First-principles data

| crystal | functional | remark | result |
|---|---|---|---|
| film of CaGeN2(001) on strontium manganite (100) | r2SCAN+rVV10 | - | work of separation 2.80 J/m²; shortest distance across 1.79 Å; interface dipole -1.34 eV |
| film of iron platinum (101) on Sr3SnO(111) | r2SCAN+rVV10 | - | work of separation 2.49 J/m²; shortest distance across 2.80 Å; contact potential 1.88 eV |
| P-3m1 CaCd2As2(0001) on Pa-3 RuTe2(111) | r2SCAN+rVV10 | - | work of separation 1.14 J/m²; shortest distance across 2.73 Å; interface dipole -0.99 eV |
| film of ruthenium(10-11) on YCo5(10-10) | r2SCAN+rVV10 | - | work of separation 4.67 J/m²; shortest distance across 2.27 Å; contact potential 0.21 eV |
| aluminum(001) on platinum silicide (011) (MnP structure) | r2SCAN+rVV10 | this method failed its lab check | work of separation 2.02 J/m²; work of adhesion (at most twice the metal's surface energy) 2.02 J/m²; contact angle 46 degrees |
| bismuth(0001) on hafnium germanate (001) (scheelite structure) | r2SCAN+rVV10 | this method failed a lab check: a work of adhesion's change between two substrates | work of separation 0.29 J/m²; work of adhesion (at most twice the metal's surface energy) 0.29 J/m²; contact angle 93 degrees |
| film of calcium titanate (001) on copper tantalum sulfide (110) | r2SCAN+rVV10 | - | work of separation 0.94 J/m²; shortest distance across 1.90 Å; interface dipole -0.21 eV |
| film of Co2FeGa(110) on scandium(III) telluride (001) | r2SCAN+rVV10 | this method failed a lab check: work of separation | work of separation 1.82 J/m² |
| Pnma Ru2Si(010) on I41md NbP(103) | r2SCAN+rVV10 | - | work of separation 3.44 J/m²; shortest distance across 2.28 Å; contact potential -0.12 eV |
| Cmcm CaTi2O4(001) on I-42m Cu2CdSiTe4(110) | r2SCAN+rVV10 | this method failed a lab check: work of separation | work of separation 1.22 J/m² |
| film of barium orthovanadate (01-12) on lead zirconate (100) | r2SCAN+rVV10 | - | work of separation 0.86 J/m²; shortest distance across 2.05 Å; interface dipole -0.06 eV |
| magnesium(0001) on Si-terminated ruthenium monosilicide (111) (caesium chloride structure) | r2SCAN+rVV10 | - | work of separation 1.94 J/m²; work of adhesion (at most twice the metal's surface energy) 1.33 J/m²; contact angle 0 degrees; spacing 1.76 Å |
| film of bismuth triiodide (0001) on magnesium telluride (10-10) | r2SCAN+rVV10 | - | work of separation 0.21 J/m²; shortest distance across 3.17 Å; interface dipole -0.94 eV |
| indium(101) on yttrium oxyfluoride (0001) (rhombohedral oxyfluoride structure) | r2SCAN+rVV10 | this method failed a lab check: a work of adhesion's change between two substrates | work of separation 0.32 J/m²; work of adhesion (at most twice the metal's surface energy) 0.32 J/m²; contact angle 112 degrees |
| film of LaCuO2(01-12) on SrNiF6(10-10) | r2SCAN+rVV10 | - | work of separation 1.00 J/m²; shortest distance across 2.22 Å; interface dipole -3.01 eV |
| film of Sm2O2Te(103) on InGaSb2(112) [zincblende (110)] | r2SCAN+rVV10 | - | work of separation 0.67 J/m²; shortest distance across 1.93 Å; interface dipole -0.95 eV |
| film of LaCu2(0001) on gallium phosphide (110) | r2SCAN+rVV10 | this method failed a lab check: work of separation | work of separation 1.93 J/m² |
| film of cubic cadmium sulfide (100) on magnesium orthosilicate (101) | r2SCAN+rVV10 | - | work of separation 1.33 J/m²; shortest distance across 2.12 Å; interface dipole 1.13 eV |
| film of titanium hydride (112) on LaPt2(110) | r2SCAN+rVV10 | - | work of separation 2.33 J/m²; shortest distance across 1.84 Å; contact potential -0.12 eV |
| film of tetragonal hafnium oxide (001) on scandium niobate (010) | r2SCAN+rVV10 | - | work of separation 2.05 J/m²; shortest distance across 2.23 Å; interface dipole 0.95 eV |
| film of tantalum diantimonide (20-1) on lead selenide (110) | r2SCAN+rVV10 | this method failed a lab check: work of separation | work of separation 0.61 J/m² |
| film of TaIr3(110) on HfRu(110) | r2SCAN+rVV10 | - | work of separation 5.19 J/m²; shortest distance across 2.56 Å; contact potential 0.06 eV |
| Ti(0001) on TiB(101) (FeB structure) | r2SCAN+rVV10 | - | work of separation 5.37 J/m²; work of adhesion (at most twice the metal's surface energy) 4.81 J/m²; contact angle 0 degrees; spacing 1.46 Å |
| film of YMg(100) on bismuth triiodide (0001) | r2SCAN+rVV10 | this method failed a lab check: work of separation | work of separation 0.71 J/m² |
| film of zirconium(10-10) on MgAl2C2(10-11) | r2SCAN+rVV10 | this method failed a lab check: work of separation | work of separation 2.69 J/m² |
| film of Ag3Sn(100) on silicon carbide (111)B (F-43m) | r2SCAN+rVV10 | this method failed a lab check: work of separation | work of separation 2.71 J/m² |
| film of CaAgP(0001) on titanium disulfide (0001) | r2SCAN+rVV10 | - | work of separation 1.10 J/m²; shortest distance across 2.72 Å; interface dipole -3.57 eV |
| film of Mn5Ge3(10-10) on lanthanum oxyorthosilicate (10-1) | r2SCAN+rVV10 | this method failed a lab check: work of separation | work of separation 0.64 J/m² |
| film of HgCdTe2(100) [zincblende (110)] on K2HgO2(001) | r2SCAN+rVV10 | - | work of separation 0.18 J/m²; shortest distance across 3.33 Å; interface dipole 0.95 eV |
| Pnma Ca3AsN(100) on I-42d MgGeP2(110) | r2SCAN+rVV10 | - | work of separation 1.47 J/m²; shortest distance across 1.85 Å; interface dipole -2.86 eV |
| P4/mmm PdHg(111) on I41/amd WB(112) | r2SCAN+rVV10 | - | work of separation 2.80 J/m²; shortest distance across 2.17 Å; contact potential -0.31 eV |
| P6/mmm YSi2(11-20) on Fm-3m Pt(110) | r2SCAN+rVV10 | - | work of separation 4.48 J/m²; shortest distance across 2.29 Å; contact potential -1.62 eV |